Computed values

underdense amorphous InGaZnO4 of density 5.53 g/cm³, O atom (bonded to 1 Ga and 2 Zn; 2.59 Å from the defect) at an O vacancy (charge 0; the missing O was bonded to 1 In, 1 Ga and 1 Zn; nearest metals Ga at 1.6 Å, In at 1.8 Å, Zn at 1.9 Å, Zn at 3.1 Å and Zn at 3.1 Å) | HSE06 on r2SCAN geometries (remark: such values missed their lab check; a learned potential made the glass; includes a lasting rearrangement of the glass) | nuclear quadrupole coupling constant C_Q of ¹⁷O 5.18 MHz
a-GaZnO (Ga:Zn = 5:1), O atom (neighbours Ga at 1.84 Å (which has 5 O), Ga at 1.84 Å (4 O), Ga at 2.07 Å (4 O); 2.46 Å from the defect) at an O vacancy holding one H (charge -1; as H on metal; the missing O was bonded to 3 Ga; nearest metals Ga at 1.5 Å, Ga at 1.7 Å, Ga at 1.9 Å, Ga at 3.3 Å and Ga at 3.5 Å) | HSE06 on r2SCAN geometries (remark: such values missed their lab check; a learned potential made the glass; metals trap two of the electrons, and in HSE06 such forms are almost never as stable as charge +1) | nuclear quadrupole coupling constant C_Q of ¹⁷O 5.48 MHz | electric field gradient asymmetry parameter 0.77
a-GaZnO (Ga:Zn = 1:2), O atom (bonded to 1 Ga and 3 Zn; 3.92 Å from the defect) at an O vacancy holding two H (charge +2; as one H on metal and a hydroxyl; the missing O was bonded to 1 Ga and 3 Zn; nearest metals Ga at 1.9 Å, Zn at 1.9 Å, Zn at 2.1 Å, Zn at 2.8 Å and Zn at 3.3 Å) | HSE06 on r2SCAN geometries (remark: such values missed their lab check; a learned potential made the glass) | nuclear quadrupole coupling constant C_Q of ¹⁷O 3.18 MHz
a-In–Ga–Zn–O with cation ratio In:Ga:Zn = 1:3:2, O atom (bonded to 1 In, 1 Ga and 1 Zn; 2.63 Å from the defect) at an O vacancy holding two H (charge +2; as one H on metal and a hydroxyl; the missing O was bonded to 1 In, 1 Ga and 2 Zn; nearest metals Ga at 1.7 Å, Zn at 2.1 Å, Zn at 2.3 Å, In at 2.8 Å and Ga at 3.5 Å) | HSE06 on r2SCAN geometries (remark: such values missed their lab check; a learned potential made the glass) | nuclear quadrupole coupling constant C_Q of ¹⁷O 5.40 MHz
a-In–Ga–Zn–O with cation ratio In:Ga:Zn = 10:1:1, O atom (bonded to 4 In; 2.69 Å from the defect) at an O vacancy holding two H (charge +2; as one H on metal and a hydroxyl; the missing O was bonded to 4 In; nearest metals In at 2.1 Å, In at 2.2 Å, In at 2.3 Å, In at 2.3 Å and In at 3.4 Å) | HSE06 on r2SCAN geometries (remark: such values missed their lab check; a learned potential made the glass; the sign means little, as η is near 1) | nuclear quadrupole coupling constant C_Q of ¹⁷O -1.47 MHz
a-In–Ga–Zn–O with cation ratio In:Ga:Zn = 5:1:6, O atom (bonded to 2 In and 2 Zn; 3.47 Å from the defect) at interstitial H (charge +1; as a hydroxyl; nearest metals Zn at 2.3 Å, In at 2.4 Å, In at 2.5 Å, Zn at 2.6 Å and In at 3.0 Å) | LAK on r2SCAN geometries (remark: such values missed their lab check; a learned potential made the glass) | nuclear quadrupole coupling constant C_Q of ¹⁷O -3.29 MHz
a-InZnO (In:Zn = 1:5), O atom (bonded to 1 In and 4 Zn; 3.81 Å from the defect) at an O vacancy holding two H (charge +2; as one H on metal and a hydroxyl; the missing O was bonded to 3 In; nearest metals In at 2.1 Å, In at 2.2 Å, In at 2.9 Å, Zn at 3.5 Å and In at 3.6 Å) | LAK on r2SCAN geometries (remark: such values missed their lab check; a learned potential made the glass) | nuclear quadrupole coupling constant C_Q of ¹⁷O -2.11 MHz
amorphous In-Ga-Zn oxide (In:Ga:Zn = 5:1:3), O atom (bonded to 1 In and 3 Zn at 1.93 to 2.16 Å), defect-free, quenched sample 4 | r2SCAN (remark: such values missed their lab check; a learned potential made the glass) | nuclear quadrupole coupling constant C_Q of ¹⁷O -2.32 MHz | electric field gradient asymmetry parameter 0.79